Simulation summary

CH3CH(CH2)CH3-covered Al-terminated NiAl(100), A = 1.0 nm²
functional: rev-vdW-DF2
remark: not checked against measurements; a forced packing, past saturation
mean formation energy per adsorbate (6.0 per nm², against CH4(g) and H2(g)): 2.42 eV
mean formation energy per adsorbate (7.0 per nm², against CH4(g) and H2(g)): 3.08 eV
mean formation energy per adsorbate (8.0 per nm², against CH4(g) and H2(g)): 4.20 eV

SiF-covered Rh(100), A = 1.16 nm²
functional: optB88-vdW//rev-vdW-DF2
remark: lies above a mixture of thinner and denser layers in rev-vdW-DF2
mean formation energy per adsorbate (2.6 per nm², against HF(g), SiH4(g) and H2(g)): -3.79 eV

an adlayer of CHC on Al/Cu-terminated θ-CuAl2(101), 1.41 nm² cell
functional: r2SCAN+rVV10//rev-vdW-DF2
remark: not checked against measurements
mean formation energy per adsorbate (0.7 per nm², against CH4(g) and H2(g)): 3.63 eV
mean formation energy per adsorbate (2.8 per nm², against CH4(g) and H2(g)): 3.58 eV
mean formation energy per adsorbate (4.3 per nm², against CH4(g) and H2(g)): 3.55 eV